LAK gives Sc2CuInO5 (P3m1, trigonal) (remark: doubtful: it includes the strain energy of another functional's geometry) a ΔE_f of -2.5 eV atom⁻¹.
SOGGA11 predicts that Sc2SiSe (Cmcm, orthorhombic) has a ΔE_f of -1.3 eV atom⁻¹.
DFT-PBEsol predicts that HfAu4Ag (C2/m, monoclinic) has a ΔE_f of -0.3 eV atom⁻¹.
DFT-r2SCAN gives CuZrF6 (P-31c, trigonal) a ΔE_f of -3.1 eV atom⁻¹.
DFT-r2SCAN gives IrPdSi (P4/nmm, tetragonal) a ΔE_f of -0.3 eV atom⁻¹.
DFT-r2SCAN gives Lu2SiSe (R-3m, rhombohedral) a ΔE_f of -1.4 eV atom⁻¹.
PET-OMat-S (machine-learned potential) predicts that Zn4Hg2S5Se (P3m1, trigonal) has a ΔE_f of -0.5 eV atom⁻¹.
DFT-HSE06 gives HfMnIrGe (F-43m, cubic) a ΔE_f of -0.3 eV atom⁻¹.
DFT-r2SCAN gives Ti2TaAlIr4Pt8 (Fmm2, orthorhombic) a ΔE_f of -0.8 eV atom⁻¹.
HSE06+D3(BJ) predicts that Hf2ZrSe4Te2 (P-3m1, trigonal) (remark: doubtful: it includes the strain energy of another functional's geometry) has a ΔE_f of -1.3 eV atom⁻¹.
DFT-PBEsol predicts that NaP3O4Br2 (Amm2, orthorhombic) has a ΔE_f of -1.1 eV atom⁻¹.
DFT-r2SCAN gives NiAuIn (Imma, orthorhombic) a ΔE_f of -0.2 eV atom⁻¹.
DFT-PBEsol predicts that CoCu6 (C2/m, monoclinic) has a ΔE_f of 0.1 eV atom⁻¹.
DFT-r2SCAN predicts that Pb3TeSeI2 (Cm, monoclinic) has a ΔE_f of -0.7 eV atom⁻¹.
SevenNet-l3i5 (machine-learned potential) gives TaPtCu2 (Pmmn, orthorhombic) a ΔE_f of -0.3 eV atom⁻¹.
r2SCAN+rVV10 gives Ca3SeO6 (R-3, rhombohedral) a ΔE_f of -2.5 eV atom⁻¹.
TM predicts that WNi3 (Pmmn, orthorhombic) has a ΔE_f of -0.1 eV atom⁻¹.
SevenNet-l3i5+D3(BJ) (machine-learned potential) gives TiSHCl (R3m, rhombohedral) a ΔE_f of -1.2 eV atom⁻¹.
r2SCAN+rVV10 gives ordered IrOBr0.5Cl1.5 (C2, monoclinic) a ΔE_f of -0.6 eV atom⁻¹.
DFT-HSE06 gives Mg3Al2O6 (R3m, rhombohedral) a ΔE_f of -2.9 eV atom⁻¹.
DFT-r2SCAN gives ordered In0.375Al0.625P0.125As0.875 (R3m, rhombohedral) a ΔE_f of -0.5 eV atom⁻¹.
rMS-RPBEl predicts that SrNi2P2 (I4/mmm) has a ΔE_f of -0.7 eV atom⁻¹.
AM05 gives hexagonal Co2Ge a ΔE_f of -0.2 eV atom⁻¹.
PET-MAD-S 1.6 (machine-learned potential) gives InAl4BAs6 (P3m1, trigonal) a ΔE_f of -0.4 eV atom⁻¹.